Q: What does r²SCAN+rVV10 give for the reaction PH3(g) → PH2* + H* (dissociative adsorption) at the two atoms of one dimer (bare Si and bare Si) on clean Si(001)-(2×1) (2.36 nm² cell)?
A: The d(P–Si) at the TS (bond formed) is 2.28 angstrom, the d(H–Si) at the TS (bond formed) is 2.04 angstrom, the TS bond length of the P–H bond that is cleaved is 1.58 angstrom and the νi(TS), lower bound is 920 cm-1.

Q: What does r²SCAN+rVV10 give for the reaction PH3(g) → PH2* + H* (dissociative adsorption; PH2 goes to the Si atom and H to the Ge atom) at neighbouring atoms of two dimers in one row (bare Si and bare Ge) on clean Si(001)-(2×1) (2.36 nm² cell)?
A: The d(P–Si) at the TS (bond formed) is 2.26 angstrom, the d(H–Ge) at the TS (bond formed) is 1.81 angstrom, the TS bond length of the P–H bond that is cleaved is 1.80 angstrom and the νi(TS), lower bound is 879 cm-1.